Computed values

At the PBEsol level, Sc at the Cu Σ3 (111)[11̄0] symmetric tilt GB (fcc) (one segregated atom for every 0.66 nm² of boundary) (remark: only its sign in r2SCAN was checked against measurements) shows a Rice-Wang change in work of separation per solute atom, solute at its most stable site on either fracture surface (negative if embrittling) of -0.59 eV.
According to RPBE, Si at the Σ11 (113)[11̄0] symmetric tilt grain boundary in bcc Mo (one segregated atom for every 0.99 nm² of boundary) (remark: only its sign in r2SCAN was checked against measurements) has a Rice-Wang change in work of separation per solute atom, solute at its most stable site on either fracture surface (negative if embrittling) of -0.25 eV.
At the PBEsol level, Ti at the [11̄00](112̄1) STGB in hcp Ru (tilt axis [11̄00], boundary plane (112̄1)) (one segregated atom for every 0.84 nm² of boundary) (remark: only its sign in r2SCAN was checked against measurements) shows a Rice-Wang embrittlement energy per solute atom, signed negative for embrittlers and positive for cohesion enhancers, solute not redistributed after cleavage of -0.18 eV.